| formula | case | method | remark | result |
|---|---|---|---|---|
| amorphous HfO2 surface with 6.7 OH per nm², after Ru(cymene)(chd) adsorption via H transfer from O-H* to chd, giving O-Ru(cymene)(chd·H)* | reaction Ru(cymene)(chd·H)* + H2 → RuH(cymene)* + chd·H2, surface cell area 1.19 nm², p = 10 Pa | transition-state theory on ωB97M-V//r2SCAN+rVV10 | not checked against measurements; a lower path may exist; an unconfirmed saddle; one patch of a glass that a learned potential made; with estimated vibrations | log10(r_net / s⁻¹) per site at 150 °C, competing reactions neglected -13.1; log10(r_net / s⁻¹) per site at 250 °C, competing reactions neglected -10.0; log10(r_net / s⁻¹) per site at 350 °C, competing reactions neglected -8.0; log10(r_net / s⁻¹) per site at 450 °C, competing reactions neglected -6.5 |
| clean (100)-oriented TiN surface | (ethylcyclopentadienyl)(pyrrolyl)ruthenium adsorbed on a full inhibitor layer of butanethiol (bound by BuSH → C4H9S* + ½ H2; 5.6 per nm²), surface cell area 1.78 nm², p = 10 Pa | transition-state theory on r2SCAN+rVV10 | not checked against measurements; its electronic state is in doubt; the reference layer relaxed to a lower form; with estimated vibrations | lg θeq for molecular adsorption at 250 °C, with no reactions considered -10.6 |
| amorphous Si3N4 with 4.3 NH2 and 4.3 NH per nm² | reaction N-H* + APTES → N-Si(OEt)2(C3H8N)* + EtOH (APTES = (3-aminopropyl)triethoxysilane), 1.16 nm² cell, gas at 10 Pa | transition-state theory on r2SCAN+rVV10 | this method missed its lab check on sticking probabilities; a higher saddle may lie on the way; an unconfirmed saddle; an upper limit; crowded by its periodic images; from a constrained structure, not a true saddle; its edge-sharing tetrahedra may be unusually reactive; one patch of a glass that a learned potential made; the slab has a lower form; with estimated vibrations | log10(k/s⁻¹) from the adsorbed state at 250 °C -1.7 |
| H-passivated 4H-SiC(0001) with one H atom per top-layer Si | reaction Si-H* + Ru(PhEt)(Et-chd) → Si-Ru(Et-chd)(PhEt·H)* (Ru(PhEt)(Et-chd) = (1-ethyl-1,4-cyclohexadiene)(ethylbenzene)ruthenium), cell footprint 0.98 nm² | rev-vdW-DF2//r2SCAN+rVV10 | not checked against measurements; on the hexagonally stacked one of this polytype's two terraces | reaction energy before product desorption, relative to the separated reactants 1.83 eV |
| a-SiO2 slab with 4.1 surface OH per nm² | reaction O-H* + Ru(acac)2(CO)2 → O-Ru(acac)(CO)2* + Hacac (Ru(acac)2(CO)2 = bis(acetylacetonato)dicarbonylruthenium) at a full inhibitor layer of (dimethylamino)trimethylsilane (bound by SiMe3(NMe2) + H* → SiC3H9* + C2H7N; 2.8 per nm²), less one molecule per cell,, surface cell area 1.45 nm², p = 10 Pa | transition-state theory on ωB97M-V//r2SCAN+rVV10 | not checked against measurements; crowded by its periodic images; from a constrained structure, not a true saddle; one patch of a glass that a learned potential made; the slab has a lower form; the top may be a constrained point on the way into the layer; with estimated vibrations | log10(r_net / s⁻¹) per site at 150 °C, competing reactions neglected -6.8; log10(r_net / s⁻¹) per site at 250 °C, competing reactions neglected -5.2; log10(r_net / s⁻¹) per site at 350 °C, competing reactions neglected -4.3 |
| amorphous MoO3 with 4.1 OH per nm² (a model of molybdenum's native oxide), carrying the product of Ru(dmbd)(CO)3 → Ru(dmbd)(CO)2* + CO | reaction Ru(dmbd)(CO)2* + H2 → Ru(dmbd)(CO)2(H2) (which leaves the surface), surface cell area 1.46 nm², p = 10 Pa | transition-state theory on HSE06-D3(BJ)//r2SCAN+rVV10 | not checked against measurements; a structure isn't fully relaxed; its electronic state is in doubt; one patch of a glass that a learned potential made; the precursor's own reaction is doubtful | Arrhenius activation energy for desorption of the gaseous product at 250 °C 1.07 eV; log10 of the rate coefficient for desorption of the gaseous product in s⁻¹ at 250 °C 6.2 |
| Si(100)-(2×1):Cl with one Cl per dimer atom | MoOCl4 adsorbed, cell footprint 1.18 nm² | transition-state theory on r2SCAN+rVV10 | not checked against measurements | log10(k_des/s⁻¹) for molecular desorption at 150 °C 12.5 |
| bare (010) surface plane of NiSi (Pnma indexing, shortest cell edge along b) | reaction MoCl5 → MoCl4* + Cl* at a full inhibitor layer of butanethiol (bound by BuSH → C4H9S* + H*; 4.4 per nm²), cell footprint 1.13 nm² | optB88-vdW//r2SCAN+rVV10 | not checked against measurements; the adsorbed precursor is ionized, so this holds only at about one per cell; the slab has a lower form | Ea from the adsorbed state 1.67 eV |
| amorphous Al2O3 with 7.2 OH per nm² | reaction O-[C3H9Si]* + MoO2(acac)2 → O-MoO(acac)2(O[C3H9Si])* (MoO2(acac)2 = bis(acetylacetonato)dioxomolybdenum) at a full inhibitor layer of (dimethylamino)trimethylsilane (bound by SiMe3(NMe2) + H* → SiC3H9* + C2H7N; 2.7 per nm²), less one molecule per cell,, 1.11 nm² cell | rev-vdW-DF2//r2SCAN+rVV10 | not checked against measurements; an unconfirmed saddle; one patch of a glass that a learned potential made; the slab has a lower form | ETS relative to the separated reactants 1.21 eV |
| clean Cu(111) surface | reaction Ru(chd)(CO)3 → Ru(chd)(CO)2* + CO* (Ru(chd)(CO)3 = tricarbonyl(1,3-cyclohexadiene)ruthenium) at a full inhibitor layer of butanethiol (bound by BuSH → C4H9S* + ½ H2; 6.1 per nm²), surface cell area 1.48 nm², p = 10 Pa | transition-state theory on rev-vdW-DF2//r2SCAN+rVV10 | not checked against measurements; a surface atom is drawn up, over an unknown barrier; from a constrained structure, not a true saddle; the final products' energy is unknown; with estimated vibrations | log10(r_net / s⁻¹) per site at 150 °C, competing reactions neglected -52.9; log10(r_net / s⁻¹) per site at 250 °C, competing reactions neglected -43.1; log10(r_net / s⁻¹) per site at 350 °C, competing reactions neglected -36.5 |
| hydroxylated monoclinic ZrO2(-111), with 4.5 bridging OH per nm², carrying the product of Mo(C6H6)2 → Mo(C6H6)* + C6H6 | H2 adsorbed, cell footprint 1.33 nm² | transition-state theory on r2SCAN+rVV10 | not checked against measurements; the precursor's own reaction is doubtful | Arrhenius activation energy for molecular desorption (250 °C) 0.02 eV; log10(ν_des / s⁻¹) for desorption of the intact molecule at 250 °C 13.1; log10(k_des/s⁻¹) for molecular desorption at 150 °C 12.9; log10(k_des/s⁻¹) for molecular desorption at 250 °C 13.0; log10(k_des/s⁻¹) for molecular desorption at 350 °C 13.0; log10(k_des/s⁻¹) for molecular desorption at 450 °C 13.0 |
| clean W(110) surface | bis(acetylacetonato)dioxomolybdenum adsorbed on a full inhibitor layer of butanethiol (bound by BuSH → C4H9S* + ½ H2; 6.1 per nm²), less one molecule per cell,, surface cell area 1.48 nm², p = 10 Pa | transition-state theory on optB88-vdW//r2SCAN+rVV10 | not checked against measurements; the reference layer relaxed to a lower form; with estimated vibrations | lg θeq for molecular adsorption at 250 °C, with no reactions considered -4.5 |
| clean Ru(0001) surface | reaction [C4H7O]* + MoO2Cl2 → Cl* + [C4H7O]MoO2Cl* at a full inhibitor layer of butanal (bound by butanal → C4H7O* + ½ H2; 3.8 per nm²), cell footprint 1.57 nm² | rev-vdW-DF2//r2SCAN+rVV10 | not checked against measurements | reaction energy before product desorption, relative to the separated reactants -1.61 eV |
| bare Mo(110) | reaction MoO2Br2 → MoO2Br* + Br* at a full inhibitor layer of butanethiol (bound by BuSH → C4H9S* + ½ H2; 5.9 per nm²), 1.54 nm² cell, gas at 10 Pa | transition-state theory on optB88-vdW//r2SCAN+rVV10 | not checked against measurements; from a constrained structure, not a true saddle; the adsorbed precursor is ionized, so this holds only at about one per cell; the inhibitors move aside, over an unknown barrier; the top may be a constrained point on the way into the layer; with estimated vibrations | Arrhenius activation energy for reaction from the adsorbed state (400 °C) 2.16 eV; log10(k/s⁻¹) from the adsorbed state at 400 °C -4.0 |
| clean Co(0001) surface | reaction Mo(PhEt)2 → C16H19Mo* + H* (by C-H scission; Mo(PhEt)2 = bis(ethylbenzene)molybdenum), cell footprint 1.47 nm² | r2SCAN+rVV10 | - | dTS(C–H) of the bond cleaved in the reaction 1.64 Å; minimum possible magnitude of the transition state's imaginary frequency 469 cm⁻¹ |
| Co native oxide surface model: wurtzite CoO(0001), 5.7 OH/nm², all bridging | reaction O-[C6H11]* + MoCl5 → O-MoCl4* + [C6H11]Cl* at a full inhibitor layer of 3-hexyne (bound by hexyne + H* → C6H11*; 2.8 per nm²), surface cell area 1.40 nm², p = 10 Pa | transition-state theory on r2SCAN+rVV10 | not checked against measurements; a higher saddle may lie on the way; an unconfirmed saddle; other bonds change too; the adsorbed precursor is ionized, so this holds only at about one per cell; with estimated vibrations | log10 of the forward prefactor in s⁻¹ at 400 °C, with the adsorbed state as the initial state 12.1; log10(k/s⁻¹) from the adsorbed state at 400 °C -8.4 |
| bare Ru(0001) versus hydroxylated monoclinic HfO2(-111), with 2.3 terminal OH and 2.3 bridging OH per nm² | initial uptake of bis(ethylcyclopentadienyl)ruthenium with no inhibitor, precursor partial pressure 10 Pa | transition-state theory on optB88-vdW//r2SCAN+rVV10 (no better than guessing on published processes) | r2SCAN+rVV10 missed its lab check on sticking probabilities; first steps on ideal surfaces, not a film's selectivity; this approach missed its lab check on selectivity; uptake on Ru(0001) may be too high; uptake on crystalline HfO2 may be too high | log10 of the uptake rate on Ru(0001) over that on crystalline HfO2 (150 °C) 16.4; log10 of the uptake rate on Ru(0001) over that on crystalline HfO2 (250 °C) 13.1; log10 of the uptake rate on Ru(0001) over that on crystalline HfO2 (350 °C) 11.1 |
| AlN(0001), with NH2 on three in four of the top Al atoms and NH3 on the rest, carrying the product of N-H* + MoCp2H2 → N-MoH2(C5H5)* + CpH | reaction MoH2(C5H5)* + H2 → MoH3* + CpH, 1.00 nm² cell | r2SCAN+rVV10 | not checked against measurements; a higher saddle may lie on the way; a spin crossing wasn't calculated; the polar slab has an unscreened field; the precursor's own reaction is doubtful | Ea from the adsorbed state 1.28 eV; ETS relative to the separated reactants 1.19 eV |
| bare TaN(100) (cubic, distorted) | reaction [C4H9O3P]H* + MoCl5 → [C4H9O3P]MoCl4* + HCl at a full inhibitor layer of butylphosphonic acid (bound by BuPO3H2 → PC4H10O3* + ½ H2; 5.2 per nm²), surface cell area 1.54 nm², p = 10 Pa | transition-state theory on rev-vdW-DF2//r2SCAN+rVV10 | not checked against measurements; each molecule is taken to wait as the bound ion; its electronic state is in doubt; the adsorbed precursor is ionized, so this holds only at about one per cell; the ideal slab's distortion is peculiar to this cell; with estimated vibrations | Arrhenius activation energy for reaction from the adsorbed state (400 °C) 2.98 eV; log10(k/s⁻¹) from the adsorbed state at 400 °C -11.9 |
| a-TiO2/O-Mo(PhEt)(PhEt·H)* with 4.1 OH nm⁻², formed via O-H* + Mo(PhEt)2 → O-Mo(PhEt)(PhEt·H)* | reaction Mo(PhEt)(PhEt·H)* + H2 → Mo(PhEt·H)(H2)* + PhEt (with the co-reactant's H-H bond parted), cell footprint 1.46 nm² | optB88-vdW//r2SCAN+rVV10 | not checked against measurements; a higher saddle may lie on the way; a lower path may exist; an unconfirmed saddle; its electronic state is in doubt; one patch of a glass that a learned potential made; the precursor's own reaction is doubtful | Ea from the adsorbed state 1.33 eV; ETS relative to the separated reactants 1.21 eV |